r2SCAN+rVV10 gives Be2PH (R-3m) a V/N of 12.0 Å3/atom.
r2SCAN+U gives CoLiSiO4 (P4122, No. 91) a V/N of 8.6 Å3/atom.
r2SCAN predicts that Be4O7Se (P1, No. 1) has a V/N of 10.4 Å3/atom.
r2SCAN gives AgYS2 (P3m1, No. 156) a V/N of 23.4 Å3/atom.
r2SCAN+U predicts that RhCr2NaO8 (C2/m, No. 12) has a V/N of 13.2 Å3/atom.
r2SCAN predicts that ScSbO4 (P2/c) has a V/N of 11.7 Å3/atom.
r2SCAN+rVV10 predicts that Rb2CuZnSiAs3 (Pm) has a V/N of 29.8 Å3/atom.
r2SCAN gives Hf3C2Cl2 (R-3m, No. 166) a V/N of 16.7 Å3/atom.
r2SCAN+rVV10 gives ordered Rb0.75Li0.25Br (C2/m, No. 12) a V/N of 35.3 Å3/atom.
r2SCAN+rVV10 predicts that GeS2F12 (Pnnm, No. 58) has a V/N of 13.9 Å3/atom.
r2SCAN+rVV10 gives Ba3TeO6 (I41/a) a V/N of 16.3 Å3/atom.
HSE06 gives MgCd2ZnSb4 (Pc) a V/N of 27.9 Å3/atom.